DFT results

r²SCAN+rVV10 run on Cs2NaYSb2 (space group Ibam) finished: energy spacing of the two uppermost valence bands = 0.46 eV
r²SCAN+rVV10 run on Rb2LiIrCl6 (space group No. 164) finished: energy spacing of the two uppermost valence bands = 0.02 eV
r²SCAN+rVV10 run on Zn2Sn2Sb3As (space group No. 5) finished: energy spacing of the two uppermost valence bands = 0.01 eV
r²SCAN+rVV10 run on Cs2Ag2GeS4 (space group No. 70) finished: energy spacing of the two uppermost valence bands = 0.00 eV
r²SCAN+rVV10 run on InGa2Cl7 (space group Pna21) finished: energy spacing of the two uppermost valence bands = 0.08 eV
DFT-r2SCAN run on Li2Sc(HPO4)(PO4) (space group P21) finished: energy spacing of the two uppermost valence bands = 0.00 eV
r²SCAN+rVV10 run on Ba2Sb2O2Se3 (space group No. 12) finished: energy spacing of the two uppermost valence bands = 1.33 eV
r²SCAN+rVV10 run on Cs5BrCl4 (space group I4/m) finished: energy spacing of the two uppermost valence bands = 0.09 eV
DFT-r2SCAN run on Tl2CdCl2F2 (space group No. 139) finished: energy spacing of the two uppermost valence bands = 0.03 eV
DFT-r2SCAN run on K2Ba(SO4)2 (space group No. 166) finished: energy spacing of the two uppermost valence bands = 0.00 eV
DFT-r2SCAN run on ZnIn2O4 (space group No. 62) finished: energy spacing of the two uppermost valence bands = 0.20 eV
r²SCAN+rVV10 run on β-Pb3(PO4)2 (space group R-3m) finished: energy spacing of the two uppermost valence bands = 0.65 eV
r²SCAN+rVV10 run on Fr3Cl2F (space group No. 164) finished: energy spacing of the two uppermost valence bands = 0.00 eV
DFT-r2SCAN run on CaY2S4 (space group No. 62) finished: energy spacing of the two uppermost valence bands = 0.10 eV
DFT-r2SCAN run on BaCa2ZnF8 (space group No. 2) finished: energy spacing of the two uppermost valence bands = 0.68 eV
r²SCAN+rVV10 run on CsK3Ag2As2 (space group No. 6) finished: energy spacing of the two uppermost valence bands = 0.10 eV
r²SCAN+rVV10 run on AgVBr6 (space group R-3) finished: energy spacing of the two uppermost valence bands = 0.00 eV
r²SCAN+rVV10 run on RbInIBr (space group No. 123) finished: energy spacing of the two uppermost valence bands = 1.96 eV
r²SCAN+rVV10 run on KNaS3 (space group No. 36) finished: energy spacing of the two uppermost valence bands = 0.03 eV
r²SCAN+rVV10 run on Tl2Cu2TiTe4 (space group No. 21) finished: energy spacing of the two uppermost valence bands = 0.46 eV
r²SCAN+rVV10 run on HfSnS3 (space group Pnma) finished: energy spacing of the two uppermost valence bands = 0.15 eV
DFT-r2SCAN run on Ag3SbS4 (space group I-42m) finished: energy spacing of the two uppermost valence bands = 0.00 eV
DFT-r2SCAN run on BaVO2(PO4) (space group No. 14) finished: energy spacing of the two uppermost valence bands = 0.00 eV
r²SCAN+rVV10 run on Ca2PbSnTe4 (space group No. 139) finished: energy spacing of the two uppermost valence bands = 0.60 eV
r²SCAN+rVV10 run on Cs2Pd3S4 (space group No. 69) finished: energy spacing of the two uppermost valence bands = 0.02 eV
DFT-r2SCAN run on Sm2Ti2O7 (space group Fd-3m) finished: energy spacing of the two uppermost valence bands = 0.00 eV
DFT-r2SCAN run on Ba2ErSbO6 (space group Fm-3m) finished: energy spacing of the two uppermost valence bands = 0.00 eV
DFT-r2SCAN run on TlPO4 (space group No. 63) finished: energy spacing of the two uppermost valence bands = 0.03 eV
DFT-r2SCAN run on Th2O(AsO3)(AsO4) (space group No. 8) finished: energy spacing of the two uppermost valence bands = 1.26 eV
r²SCAN+rVV10 run on TlPrIn2I6 (space group R3) finished: energy spacing of the two uppermost valence bands = 0.35 eV
DFT-r2SCAN run on Li3Hg2SbO6 (space group No. 12) finished: energy spacing of the two uppermost valence bands = 0.28 eV
r²SCAN+rVV10 run on C10H15N3O2 (space group No. 13) finished: energy spacing of the two uppermost valence bands = 0.22 eV